DFT results

We ran hybrid DFT (HSE06) on the Nb_Zr–V_O pair in baddeleyite (zirconium(IV) oxide) (charge -1, spin 1, on the O site with 4 Zr at a mean 2.21 Å, about C1 symmetry, nucleus: O with 3 Zr at 2.14 to 2.23 Å and 1 Nb at 2.25 Å, 2.25 Å from the atom with the most spin) and found that its ¹⁷O A-tensor eigenvalue of smallest magnitude is -0.42 MHz, its intermediate-magnitude principal value of the ¹⁷O hyperfine tensor is 0.71 MHz, its ¹⁷O principal hyperfine coupling constant (largest in magnitude) is 4.23 MHz and its core-polarization contribution to the ¹⁷O isotropic hyperfine coupling constant is 0.82 MHz. We ran hybrid DFT (HSE06) on the point defect W_Hf in hafnium(IV) oxide in Pca21, orthorhombic (charge 0, spin 1, about C1 symmetry, nucleus: O with 1 W at 2.04 Å and 2 Hf at 2.13 to 2.14 Å, 2.04 Å from the atom with the most spin) (remark: the electron may be partly the host's own) and found that its ¹⁷O A-tensor eigenvalue of smallest magnitude is 0.77 MHz, its intermediate-magnitude principal value of the ¹⁷O hyperfine tensor is -1.82 MHz, its ¹⁷O principal hyperfine coupling constant (largest in magnitude) is 6.89 MHz and its core-polarization contribution to the ¹⁷O isotropic hyperfine coupling constant is 2.00 MHz. We ran hybrid DFT (HSE06) on the B_Si–P_Si pair in hafnon (hafnium(IV) silicate) (charge +1, spin 1/2, about Cs symmetry, nucleus: O with 1 B at 1.62 Å and 2 Hf at 2.32 to 2.36 Å, with the most spin) and found that its ¹⁷O A-tensor eigenvalue of smallest magnitude is 74.0 MHz, its intermediate-magnitude principal value of the ¹⁷O hyperfine tensor is 74.5 MHz, its ¹⁷O principal hyperfine coupling constant (largest in magnitude) is -311 MHz and its core-polarization contribution to the ¹⁷O isotropic hyperfine coupling constant is 109 MHz. We ran hybrid DFT (HSE06) on the point defect Ag_i in α-aluminum(III) oxide (charge +2, spin 1/2, about Ci symmetry, nucleus: O with 4 Al at 1.84 to 1.98 Å, 4.63 Å from the atom with the most spin, mean of 2 alike) and found that its ¹⁷O A-tensor eigenvalue of smallest magnitude is -0.92 MHz, its intermediate-magnitude principal value of the ¹⁷O hyperfine tensor is -0.95 MHz, its ¹⁷O principal hyperfine coupling constant (largest in magnitude) is -4.06 MHz and its core-polarization contribution to the ¹⁷O isotropic hyperfine coupling constant is 0.74 MHz.